Computed values

Q: What does LDA give for Hf$_{0.5}$Zr$_{0.5}$O$_2$ in the polar orthorhombic Pca2_1 phase ((101) film, 0% biaxial strain, Hf$_{16}$Zr$_{16}$O$_{64}$ SQS cell, homogeneous polarization switching with polar and spacer layers interchanged) (remark: not checked against measurements; another path to the same state is lower)?
A: The activation barrier for ferroelectric switching is 98.8 meV per formula unit.

Task: estimate the HSE06 on r2SCAN+rVV10 geometries result for wurtzite-type GaN with strontium substituted on 4.17% and tin on 4.17% of the cation sites (cell relaxed to zero stress, single Ga$_{44}$Sr$_2$Sn$_2$N$_{48}$ SQS, all units switched together via the layered hexagonal phase) (remark: not checked against measurements).
Answer: activation barrier for ferroelectric switching 458.4 meV per formula unit

Q: What does HSE06 on r2SCAN+rVV10 geometries give for wurtzite-type AlN with magnesium substituted on 8.33% and hafnium on 8.33% of the cation sites ((0001) film, +2% biaxial strain, one Al$_{40}$Mg$_4$Hf$_4$N$_{48}$ SQS, lowest-barrier unconstrained switching path found, 48 f.u.) (remark: not checked against measurements)?
A: The activation barrier for ferroelectric switching is 68.7 meV per formula unit.

Q: What does r2SCAN+rVV10 give for polar o-HfO$_2$ with 6.25% of the cations replaced by Y and 1.56% of the O sites left vacant as compensation (ε = +1% (biaxial), (111) film, Hf$_{30}$Y$_2$O$_{63}$ SQS supercell, uniform P reversal, oxygen moving across the cation planes via a Pbcm structure) (remark: not checked against measurements)?
A: The activation barrier for ferroelectric switching is 170.2 meV per formula unit, the energy of the switched state relative to the initial state, with the dopant sites unchanged is 0.3 meV per formula unit, the switched charge density along c divided by two (P$_s$) is 68.6 μC/cm2 and the P$_s$ along the film normal is 39.5 μC/cm2.

Task: estimate the PBEsol result for polar o-HfO$_2$ with 6.25% of the cations replaced by Lu and 1.56% of the O sites left vacant as compensation (film orientation (111), biaxial strain +2%, one Hf$_{30}$Lu$_2$O$_{63}$ SQS, switching path: uniform, via tetragonal) (remark: not checked against measurements).
Answer: activation barrier for ferroelectric switching 47.9 meV per formula unit, energy of the switched state relative to the initial state, with the dopant sites unchanged 8.8 meV per formula unit and switched charge density along c divided by two (P$_s$) 45.0 μC/cm2

Q: What does PBEsol give for HfO$_2$ (polar orthorhombic, Pca2_1) with Sr on 3.12% of cation sites and O-site vacancies of which 1.56% of O sites are compensating and 1.56% uncompensated (zero stress, one Hf$_{31}$SrO$_{62}$ SQS supercell, best unconstrained minimum-energy path found for switching 32 f.u.) (remark: not checked against measurements; may be too high; a path that begins at a vacancy wasn't tried)?
A: The activation barrier for ferroelectric switching is 53.6 meV per formula unit.

Task: estimate the LDA result for polar orthorhombic (Pca21) HfO2 with Sr on 6.25% of the cation sites and compensating vacancies on 3.12% of the O sites ((001) film at 0% biaxial strain, one quasi-random Hf30Sr2O62 cell, uniform polarization reversal through the tetragonal structure) (remark: not checked against measurements; the tetragonal structure is distorted).
Answer: activation barrier for ferroelectric switching 65.6 meV per formula unit, energy of the switched state relative to the initial state, with the dopant sites unchanged 61.1 meV per formula unit and switched charge density along c divided by two (P$_s$) 43.5 μC/cm2

Q: What does PBEsol give for cation–anion codoped Pca2₁ ZrO$_2$ (La on 3.12% of cation sites, Cl on 1.56% of anion sites) (zero stress, one Zr$_{31}$LaO$_{63}$Cl SQS supercell, best unconstrained minimum-energy path found for switching 32 f.u.) (remark: not checked against measurements; the saddle is unconfirmed)?
A: The activation barrier for ferroelectric switching is 45.8 meV per formula unit.

Task: estimate the r2SCAN+rVV10 result for Al/W co-substituted Pca2₁ Hf$_{0.5}$Zr$_{0.5}$O$_2$ (Al on 6.25% of cation sites, W on 3.12% of cation sites) (zero stress, single Zr$_{15}$Hf$_{14}$Al$_2$WO$_{64}$ SQS cell, homogeneous polarization switching with polar and spacer layers interchanged) (remark: not checked against measurements; another path to the same state is lower).
Answer: activation barrier for ferroelectric switching 50.7 meV per formula unit

Task: estimate the HSE06 on r2SCAN+rVV10 geometries result for Sr/Nb co-substituted Pca2₁ ZrO$_2$ (Sr on 3.12% of cation sites, Nb on 6.25% of cation sites) (unstressed, one Zr$_{29}$Nb$_2$SrO$_{64}$ SQS, uniform polarization inversion, SA-type oxygen displacement across the cation planes, Pbcm structure on the path) (remark: not checked against measurements).
Answer: activation barrier for ferroelectric switching 151.7 meV per formula unit

Q: What does r2SCAN give for polar o-HfO$_2$ with 6.25% of the cations replaced by Ba and 3.12% of the O sites left vacant as compensation (ε = 0% (biaxial), (111) film, Hf$_{30}$Ba$_2$O$_{62}$ SQS supercell, uniform P reversal, oxygen moving across the cation planes via a Pbcm structure) (remark: not checked against measurements)?
A: The activation barrier for ferroelectric switching is 146.9 meV per formula unit, the energy of the switched state relative to the initial state, with the dopant sites unchanged is 0.0 meV per formula unit and the switched charge density along c divided by two (P$_s$) is 62.9 μC/cm2.

Task: estimate the LDA result for Mg/Nb co-substituted Pca2₁ HfO$_2$ (Mg on 3.12% of cation sites, Nb on 6.25% of cation sites) (unstressed, one Hf$_{29}$Nb$_2$MgO$_{64}$ SQS, uniform polarization inversion, SA-type oxygen displacement across the cation planes, Pbcm structure on the path) (remark: not checked against measurements).
Answer: activation barrier for ferroelectric switching 157.1 meV per formula unit, energy of the switched state relative to the initial state, with the dopant sites unchanged -1.3 meV per formula unit and switched charge density along c divided by two (P$_s$) 67.8 μC/cm2

Q: What does LDA give for wurtzite AlN with Zn on 8.33% of the cation sites and Ti on 8.33% of the cation sites ((0001) film at 0% biaxial strain, one quasi-random Al40Zn4Ti4N48 cell, lowest unconstrained path found for polarization reversal in 48 formula units) (remark: not checked against measurements)?
A: The activation barrier for ferroelectric switching is 82.7 meV per formula unit.

Q: What does PBEsol give for polar o-HfO$_2$ with 6.25% of the cations replaced by Ca and 3.12% of the O sites left vacant as compensation (ε = -2% (biaxial), (111) film, Hf$_{30}$Ca$_2$O$_{62}$ SQS supercell, uniform P reversal, oxygen moving across the cation planes via a Pbcm structure) (remark: not checked against measurements)?
A: The activation barrier for ferroelectric switching is 140.6 meV per formula unit, the energy of the switched state relative to the initial state, with the dopant sites unchanged is 1.3 meV per formula unit and the switched charge density along c divided by two (P$_s$) is 63.7 μC/cm2.

Q: What does PBEsol give for polar o-Hf$_{0.5}$Zr$_{0.5}$O$_2$ with 3.12% of the cations replaced by Ba and 1.56% of the O sites left vacant as compensation ((001) film, +2% biaxial strain, one Zr$_{16}$Hf$_{15}$BaO$_{63}$ SQS, lowest-barrier unconstrained switching path found, 32 f.u.) (remark: not checked against measurements; the path passes a structure below both polar states; its saddle is one of uniform reversal)?
A: The activation barrier for ferroelectric switching is 17.8 meV per formula unit.

Q: What does PBEsol give for Si/Ce co-substituted Pca2₁ Hf$_{0.5}$Zr$_{0.5}$O$_2$ (Si on 3.12% of cation sites, Ce on 3.12% of cation sites) (zero stress, one Hf$_{15}$Zr$_{15}$SiCeO$_{64}$ SQS supercell, best unconstrained minimum-energy path found for switching 32 f.u.) (remark: not checked against measurements)?
A: The activation barrier for ferroelectric switching is 17.8 meV per formula unit.

Q: What does LDA give for polar orthorhombic (Pca21) ZrO2 with In on 6.25% of the cation sites and compensating vacancies on 1.56% of the O sites ((001) film at -2% biaxial strain, one quasi-random Zr30In2O63 cell, lowest unconstrained path found for polarization reversal in 32 formula units) (remark: not checked against measurements)?
A: The activation barrier for ferroelectric switching is 19.8 meV per formula unit.

Q: What does LDA give for Mg/Mo co-substituted Pca2₁ ZrO$_2$ (Mg on 6.25% of cation sites, Mo on 6.25% of cation sites) (unstressed, one Zr$_{28}$Mg$_2$Mo$_2$O$_{64}$ SQS, uniform polarization inversion, SA-type oxygen displacement across the cation planes, Pbcm structure on the path) (remark: not checked against measurements)?
A: The activation barrier for ferroelectric switching is 112.3 meV per formula unit, the energy of the switched state relative to the initial state, with the dopant sites unchanged is 2.9 meV per formula unit and the switched charge density along c divided by two (P$_s$) is 67.4 μC/cm2.

Task: estimate the r2SCAN+rVV10 result for polar orthorhombic (Pca21) ZrO2 with Ge on 3.12% of the cation sites and Ce on 3.12% of the cation sites (stress-free, one quasi-random Zr30GeCeO64 cell, uniform polarization reversal with oxygen crossing the cation planes, through Pbcm) (remark: not checked against measurements).
Answer: activation barrier for ferroelectric switching 133.5 meV per formula unit, energy of the switched state relative to the initial state, with the dopant sites unchanged 1.6 meV per formula unit and switched charge density along c divided by two (P$_s$) 72.1 μC/cm2

Q: What does LDA give for wurtzite AlN with Si on 6.25% of the cation sites and compensating vacancies on 2.08% of the cation sites ((0001) film at -1% biaxial strain, one quasi-random Al44Si3N48 cell, lowest unconstrained path found for polarization reversal in 48 formula units) (remark: not checked against measurements)?
A: The activation barrier for ferroelectric switching is 73.7 meV per formula unit.

Task: estimate the PBEsol result for wurtzite Al$_{0.75}$Sc$_{0.25}$N co-doped with Ti on 8.33% of cation sites and C on 8.33% of anion sites (cell relaxed to zero stress, single Al$_{32}$Sc$_{12}$Ti$_4$C$_4$N$_{44}$ SQS, all units switched together via the layered hexagonal phase) (remark: not checked against measurements).
Answer: activation barrier for ferroelectric switching 61.1 meV per formula unit, energy of the switched state relative to the initial state, with the dopant sites unchanged 26.0 meV per formula unit and switched charge density along c divided by two (P$_s$) 105.9 μC/cm2

Task: estimate the HSE06 on r2SCAN+rVV10 geometries result for polar o-Hf$_{0.75}$Zr$_{0.25}$O$_2$ with 6.25% of the cations replaced by Sr and 3.12% of the O sites left vacant as compensation (unstressed, one Hf$_{23}$Zr$_7$Sr$_2$O$_{62}$ SQS, uniform polarization inversion, SA-type oxygen displacement across the cation planes, Pbcm structure on the path) (remark: not checked against measurements).
Answer: activation barrier for ferroelectric switching 158.3 meV per formula unit

Task: estimate the r2SCAN result for wurtzite-type GaN with beryllium substituted on 25% and silicon on 25% of the cation sites (zero stress, one Ga$_{24}$Be$_{12}$Si$_{12}$N$_{48}$ SQS supercell, best unconstrained minimum-energy path found for switching 48 f.u.) (remark: not checked against measurements).
Answer: activation barrier for ferroelectric switching 90.6 meV per formula unit

Q: What does PBEsol give for polar orthorhombic (Pca21) HfO2 with Sc on 3.12% of the cation sites and V on 3.12% of the cation sites (stress-free, one quasi-random Hf30ScVO64 cell, uniform polarization reversal with oxygen crossing the cation planes, through Pbcm) (remark: not checked against measurements)?
A: The activation barrier for ferroelectric switching is 158.7 meV per formula unit, the energy of the switched state relative to the initial state, with the dopant sites unchanged is -0.7 meV per formula unit and the switched charge density along c divided by two (P$_s$) is 71.2 μC/cm2.

Task: estimate the r2SCAN+rVV10 result for polar o-HfO$_2$ with 6.25% of the cations replaced by Gd and 1.56% of the O sites left vacant as compensation (ε = -3% (biaxial), (001) film, Hf$_{30}$Gd$_2$O$_{63}$ SQS supercell, uniform P reversal, oxygen moving across the cation planes via a Pbcm structure) (remark: not checked against measurements).
Answer: activation barrier for ferroelectric switching 122.1 meV per formula unit, energy of the switched state relative to the initial state, with the dopant sites unchanged 3.0 meV per formula unit and switched charge density along c divided by two (P$_s$) 65.8 μC/cm2

Q: What does r2SCAN give for wurtzite-type AlN with calcium substituted on 25% and tin on 25% of the cation sites (zero stress, one Al$_{24}$Ca$_{12}$Sn$_{12}$N$_{48}$ SQS supercell, best unconstrained minimum-energy path found for switching 48 f.u.) (remark: not checked against measurements)?
A: The activation barrier for ferroelectric switching is 56.3 meV per formula unit.

Q: What does r2SCAN give for wurtzite-type GaN with magnesium substituted on 12.5% and molybdenum on 4.17% of the cation sites (cell relaxed to zero stress, single Ga$_{40}$Mg$_6$Mo$_2$N$_{48}$ SQS, all units switched together via the layered hexagonal phase) (remark: not checked against measurements)?
A: The activation barrier for ferroelectric switching is 339.8 meV per formula unit, the energy of the switched state relative to the initial state, with the dopant sites unchanged is 6.0 meV per formula unit and the switched charge density along c divided by two (P$_s$) is 129.4 μC/cm2.

Task: estimate the r2SCAN result for polar orthorhombic (Pca21) HfO$_2$ with Y on 12.5% of the cation sites and compensating vacancies on 3.12% of the O sites, with the dopants filling adjacent cation planes in turn, normal to the polar phase's b axis (zero stress, Hf$_{28}$Y$_4$O$_{62}$ supercell, homogeneous switching via Pbcm with O atoms crossing the cation planes) (remark: not checked against measurements).
Answer: activation barrier for ferroelectric switching 174.6 meV per formula unit, energy of the switched state relative to the initial state, with the dopant sites unchanged 15.9 meV per formula unit and switched charge density along c divided by two (P$_s$) 70.0 μC/cm2

Q: What does r2SCAN+rVV10 give for wurtzite-type GaN with calcium substituted on 8.33% and zirconium on 8.33% of the cation sites ((0001) film, -2% biaxial strain, Ga$_{40}$Ca$_4$Zr$_4$N$_{48}$ SQS cell, homogeneous polarization switching via the h-BN-like structure) (remark: not checked against measurements)?
A: The activation barrier for ferroelectric switching is 532.1 meV per formula unit, the energy of the switched state relative to the initial state, with the dopant sites unchanged is 14.7 meV per formula unit and the switched charge density along c divided by two (P$_s$) is 132.2 μC/cm2.

Task: estimate the LDA result for polar o-HfO$_2$ with 6.25% of the cations replaced by Sc and 1.56% of the O sites left vacant as compensation (film orientation (001), biaxial strain 0%, one Hf$_{30}$Sc$_2$O$_{63}$ SQS, switching path: uniform, via tetragonal) (remark: not checked against measurements).
Answer: activation barrier for ferroelectric switching 64.4 meV per formula unit, energy of the switched state relative to the initial state, with the dopant sites unchanged 5.3 meV per formula unit and switched charge density along c divided by two (P$_s$) 53.0 μC/cm2

Q: What does r2SCAN+rVV10 give for wurtzite-type GaN with magnesium substituted on 4.17% and germanium on 4.17% of the cation sites (cell relaxed to zero stress, single Ga$_{44}$Mg$_2$Ge$_2$N$_{48}$ SQS, all units switched together via the layered hexagonal phase) (remark: not checked against measurements)?
A: The activation barrier for ferroelectric switching is 469.0 meV per formula unit, the energy of the switched state relative to the initial state, with the dopant sites unchanged is 0.5 meV per formula unit and the switched charge density along c divided by two (P$_s$) is 133.7 μC/cm2.

Task: estimate the HSE06 on r2SCAN+rVV10 geometries result for polar o-Hf$_{0.25}$Zr$_{0.75}$O$_2$ with 6.25% of the cations replaced by Mg and 3.12% of the O sites left vacant as compensation (unstressed, one Zr$_{23}$Hf$_7$Mg$_2$O$_{62}$ SQS, uniform polarization inversion, SA-type oxygen displacement across the cation planes, Pbcm structure on the path) (remark: not checked against measurements).
Answer: activation barrier for ferroelectric switching 173.0 meV per formula unit